At the rev-vdW-DF2+U level, Zn2PbGeP4 (I-4) shows a ΔH_mix relative to ZnGeP2 (I-42d) and ZnPbP2 (I-42d) of 11.52 meV/atom.